Computed values

| formula | space group | case | functional | remark | result |
|---|---|---|---|---|---|
| 2H-WSe2 | P63/mmc | As on Se's site | DD-RSH-CAM | may be too deep; this method missed its lab check | acceptor ionization energy (0/-1) 0.19 eV; transition level ε(0/-1) measured down from the CBM 1.32 eV |
| ferroelectric LiNbO3 | R3c | B on O's site | DD-RSH-CAM | an unsure finite-size correction | transition level ε(+5/+3) measured from the VBM 4.86 eV; transition level ε(+5/+3) measured down from the CBM 1.43 eV |
| alpha-quartz SiO2 | P3221 | vacancy of Si, net spin 0 μB at charge -2 and 1 μB at charge -3 | HISS | an unsure charge correction; this method missed its lab check | transition level ε(-2/-3) measured from the VBM 6.07 eV; transition level ε(-2/-3) measured down from the CBM 2.90 eV |
| 3C-SiC | F-43m | Li on C's site | DD-RSH-CAM | a charge may not be stable | transition level ε(+3/+2) measured from the VBM 1.49 eV; transition level ε(+3/+2) measured down from the CBM 0.95 eV; transition level ε(+2/+1) measured from the VBM 1.66 eV; transition level ε(+2/+1) measured down from the CBM 0.78 eV; transition level ε(+1/0) measured from the VBM 2.33 eV; donor ionization energy (+1/0) 0.12 eV |
| substitutional Ti on the Mo site next to Te vacancy in freestanding 2H-MoTe2 monolayer | - | - | HSE06 | a charge is only barely stable; such values missed their lab check | transition level ε(+1/0) measured from the VBM 0.02 eV; donor ionization energy (+1/0) 1.55 eV; ε(+1/0) vs. vacuum -5.19 eV |
| monoclinic HfO2 | P21/c | (W(Hf) + O(i)) complex, lowest-energy configuration for each charge state | HSE06 | not checked against measurements | acceptor ionization energy (0/-1) 3.31 eV; d(E_T − E_V)/dp, 0/-1 level 4 meV/GPa; pressure coefficient of the depth of the (0/-1) charge transition level below the conduction band edge -4 meV/GPa |
| an adatom of Au on free-standing monolayer WS2 (2H) under 4% biaxial tension | - | - | r²SCAN+rVV10 | such values missed their lab check | transition level ε(+1/0) measured from the VBM 0.09 eV; donor ionization energy (+1/0) 0.93 eV; ε(+1/0) vs. vacuum -5.60 eV |
| tetragonal ZrSiO4 | I41/amd | W(i) | G0W0 from r²SCAN + r²SCAN relaxation energies | a lower state may be missing; spin-orbit coupling matters here, and is left out; less sure for a partly filled d or f shell; the carriers may be the host's own; a charge may not be stable; the host's gap may be too narrow; not converged with the cell's size; not checked against measurements | transition level ε(-2/-4) measured from the VBM 6.44 eV |
| zinc-blende GaAs | F-43m | Ba on Ga's site | G0W0 from r²SCAN + r²SCAN relaxation energies | spin-orbit coupling matters here, and is left out; not converged with the cell's size; not checked against measurements | acceptor ionization energy (0/-1) 0.67 eV |
| monoclinic ZrO2 | - | Vac(O), lowest-energy configuration for each charge state | HSE06 | not checked against measurements | transition level ε(+2/+1) measured from the VBM 3.67 eV; d(E_T − E_V)/dp, +2/+1 level -12 meV/GPa; pressure coefficient of the depth of the (+2/+1) charge transition level below the conduction band edge 8 meV/GPa |
| monoclinic ScAl7N8 | Cm | Co(Al), ordered alloy, Wyckoff position 2a, coordinated by 4 N at an average distance of 1.91 Å | r²SCAN with HSE06 band edges | less sure for a partly filled d or f shell; the carriers may be the host's own; a charge may not be stable; the host's gap may be too narrow; this method missed its lab check | transition level ε(+2/+1) measured from the VBM 0.54 eV; transition level ε(+2/+1) measured down from the CBM 4.81 eV |
| α-Al2O3 | - | Sb(Al), net spin moment: 1 μB for charge -3, 0 μB for charge -4, metastable defect configuration for charge -3 | HSE06 | one charge is never the lowest (negative U); an unsure charge correction | transition level ε(-3/-4) measured from the VBM 7.22 eV; transition level ε(-3/-4) measured down from the CBM 0.89 eV |
| beta-Si3N4 | - | N(Si), N↑ − N↓ equivalent to 1 μB at q = +2 and 0 μB at q = +1 | DD-r²SCAN | - | transition level ε(+2/+1) measured from the VBM 1.05 eV; transition level ε(+2/+1) measured down from the CBM 5.90 eV |
| monoclinic InGaZnO4 | P2/m | Zn(In), cations ordered, energetically most favourable configuration at each charge | DD-r²SCAN | its two charges lie on unlike sites or axes; not checked against measurements | acceptor ionization energy (0/-1) 0.95 eV; d(E_T − E_V)/dp, 0/-1 level 1 meV/GPa; pressure coefficient of the depth of the (0/-1) charge transition level below the conduction band edge 22 meV/GPa |
| Si | - | (C(Si) + H(i)) complex, lowest-energy configuration for each charge state | r2SCAN | one charge would lose its carrier to a band | transition level ε(+1/0) measured from the VBM -0.02 eV; d(E_T − E_V)/dp, +1/0 level -3 meV/GPa; pressure coefficient of the depth of the (+1/0) charge transition level below the conduction band edge -15 meV/GPa |
| monoclinic GaAl7N8 | Cm | Ta(Ga), alloy with ordered site occupancies | DD-RSH-CAM | spin-orbit coupling matters here, and is left out; less sure for a partly filled d or f shell | transition level ε(+2/+1) measured from the VBM 3.82 eV; transition level ε(+2/+1) measured down from the CBM 2.17 eV; transition level ε(+1/0) measured from the VBM 4.53 eV; donor ionization energy (+1/0) 1.45 eV; acceptor ionization energy (0/-1) 5.71 eV; transition level ε(0/-1) measured down from the CBM 0.27 eV |
| MgO | - | (F(O) + N(O)) complex, lowest-energy configuration for each charge state | DD-r²SCAN | not checked against measurements | transition level ε(+1/0) measured from the VBM 3.25 eV; d(E_T − E_V)/dp, +1/0 level 2 meV/GPa; pressure coefficient of the depth of the (+1/0) charge transition level below the conduction band edge 63 meV/GPa |
| normal spinel MgAl2O4 | - | Cl(i) | G0W0 from r²SCAN + r²SCAN relaxation energies | a lower state may be missing; not converged with the cell's size; the host's gap may be too narrow; the carriers probably lie mostly on the host's atoms; the guest may have taken a host atom's site; not checked against measurements | transition level ε(+1/0) measured from the VBM 4.34 eV; acceptor ionization energy (0/-1) 4.17 eV |
| Hf on Mo's site beside an adatom of H in free-standing monolayer 2H-MoS2 | - | - | r²SCAN+rVV10 | the same atoms are lower as another defect; such values missed their lab check | transition level ε(+1/0) measured from the VBM -0.20 eV; donor ionization energy (+1/0) 1.96 eV; ε(+1/0) vs. vacuum -6.36 eV; acceptor ionization energy (0/-1) 0.72 eV; transition level ε(0/-1) measured down from the CBM 1.05 eV; ε(0/-1) vs. vacuum -5.44 eV |
| zinc-blende SiGe | F-43m | Fe(i), alloy with ordered site occupancy, spin-only moment 3 μ_B at charge state +1, 2 μ_B at charge state 0 | r2SCAN | this method missed its lab check | transition level ε(+1/0) measured from the VBM 0.13 eV; donor ionization energy (+1/0) 0.65 eV |
| monoclinic Ga2O3 | - | Mo(i) | G0W0 from r²SCAN + r²SCAN relaxation energies | a lower state may be missing; less sure for a partly filled d or f shell; an unsure finite-size correction; the host's gap may be too narrow; not converged with the cell's size; not checked against measurements | transition level ε(+6/+5) measured from the VBM 1.09 eV |
| B-Nb2O5 | - | Si(O), occupying 8f with 2 Nb neighbours at an average 1.94 Å | r²SCAN with HSE06 band edges | a charge may not be stable; an unsure finite-size correction; the host's gap is unsure | transition level ε(+6/+4) measured from the VBM 3.56 eV; transition level ε(+6/+4) measured down from the CBM 0.50 eV |
| AlN | - | C(Al), lowest-energy configuration for each charge state | DD-r²SCAN | not checked against measurements | acceptor ionization energy (0/-1) 4.64 eV; d(E_T − E_V)/dp, 0/-1 level 7 meV/GPa; pressure coefficient of the depth of the (0/-1) charge transition level below the conduction band edge 37 meV/GPa |
| ZnO | - | (Vac(O) + Vac(O)) complex, N↑ − N↓ equivalent to 1 μB at q = +3 and 0 μB at q = +2 | HISS | one charge is never the lowest (negative U); the pair isn't bound at some charges; this method missed its lab check | transition level ε(+3/+2) measured from the VBM 1.05 eV; transition level ε(+3/+2) measured down from the CBM 2.41 eV |